BaCuZn2 (R-3m), neutral Cu interstitial, 32-atom cell; PBEsol; density of electronic states g(E) within roughly 0.4 eV on either side of the Fermi level 0.572 states/eV per atom
FeRuSr4O8 (#65), neutral H interstitial defect, periodic cell with 28 atoms; PBEsol (remark: doubtful: the cell isn't fully relaxed); density of electronic states g(E) within roughly 0.4 eV on either side of the Fermi level 0.398 states/eV per atom; DOS spin polarization near E_F -3.97 %; M_tot per cell 8.298 μ_B; largest atomic spin magnetic moment 3.368 μ_B
Cu2Y2Mg (#127), neutral Y interstitial, periodic cell with 30 atoms; r²SCAN+D3(BJ)-ATM; density of electronic states g(E) within roughly 0.4 eV on either side of the Fermi level 0.676 states/eV per atom
Au4PdY (#160); MS0; density of electronic states g(E) within roughly 0.4 eV on either side of the Fermi level 0.416 states/eV per atom
CoCeSi2 (#63); r2SCAN (remark: doubtful: two programs disagree under PBEsol); density of electronic states g(E) within roughly 0.4 eV on either side of the Fermi level 1.165 states/eV per atom
CoMoP (#62); LDA; density of electronic states g(E) within roughly 0.4 eV on either side of the Fermi level 0.688 states/eV per atom
NbTi2Zr2N5 (#166), Sn dopant on a Nb site, substituted fraction x = 1/4; rMS-RPBEl; density of electronic states g(E) within roughly 0.4 eV on either side of the Fermi level 0.394 states/eV per atom
Ta3HfC4 (#65), neutral O interstitial defect, periodic cell with 32 atoms; HSE06; density of electronic states g(E) within roughly 0.4 eV on either side of the Fermi level 0.222 states/eV per atom
AuPd3La2P4 (#21); r2SCAN; density of electronic states g(E) within roughly 0.4 eV on either side of the Fermi level 0.328 states/eV per atom
Zn2Cu5Au (#55), Ni dopant on an Au site, substituted fraction x = 1/4; HISS; density of electronic states g(E) within roughly 0.4 eV on either side of the Fermi level 0.208 states/eV per atom
TiVWMn (F-43m), Cr substituting for Mn, 1 in 8; r2SCAN; density of electronic states g(E) within roughly 0.4 eV on either side of the Fermi level 1.108 states/eV per atom
Au4MgSr2Ge3 (#115), neutral O interstitial defect, periodic cell with 30 atoms; LDA; density of electronic states g(E) within roughly 0.4 eV on either side of the Fermi level 0.375 states/eV per atom
In3N2P (P3m1), Cd substituting for In (site 3 of 6), 1 in 18; r²SCAN+rVV10+SOC; density of electronic states g(E) within roughly 0.4 eV on either side of the Fermi level 0.095 states/eV per atom
Cu3MgSr2As4 (#115); optB86b-vdW; density of electronic states g(E) within roughly 0.4 eV on either side of the Fermi level 0.176 states/eV per atom
TaNb2VC4 (#166), B dopant on a C site (next to 3 Nb and 3 Ta), substituted fraction x = 1/16; r²SCAN+SOC; density of electronic states g(E) within roughly 0.4 eV on either side of the Fermi level 0.381 states/eV per atom
Ni5Si2 (#10); HISS; density of electronic states g(E) within roughly 0.4 eV on either side of the Fermi level 0.271 states/eV per atom
GaHf2N (#160), neutral Ga monovacancy, periodic cell with 28 atoms; HSE06; density of electronic states g(E) within roughly 0.4 eV on either side of the Fermi level 0.357 states/eV per atom
ordered Zr0.5Ti0.5V2Ge2 (#83); AM05; density of electronic states g(E) within roughly 0.4 eV on either side of the Fermi level 0.645 states/eV per atom
ZrMnIr (C2/m), Re substituting for Mn, 1 in 12; SOGGA; density of electronic states g(E) within roughly 0.4 eV on either side of the Fermi level 0.917 states/eV per atom; DOS spin polarization near E_F -0.59 %; M_tot per cell 1.278 μ_B; largest atomic spin magnetic moment 2.299 μ_B
In3MoZr4 (#123); r²SCAN+SOC; density of electronic states g(E) within roughly 0.4 eV on either side of the Fermi level 0.606 states/eV per atom
ZnPd5Ti4 (#123), neutral Ti monovacancy (site 2 of 2), periodic cell with 40 atoms; BEEF-vdW; density of electronic states g(E) within roughly 0.4 eV on either side of the Fermi level 1.036 states/eV per atom
Rh3In2S2 (R-3m); MS2; density of electronic states g(E) within roughly 0.4 eV on either side of the Fermi level 0.404 states/eV per atom
ZrTiSe4 (P2/m), W substituting for Ti, 1 in 4; optB86b-vdW; density of electronic states g(E) within roughly 0.4 eV on either side of the Fermi level 0.421 states/eV per atom
HfZrCN (I-4m2), neutral Hf-on-Zr antisite (next to 4 C and 2 N), 32-atom cell; PBEsol; density of electronic states g(E) within roughly 0.4 eV on either side of the Fermi level 0.238 states/eV per atom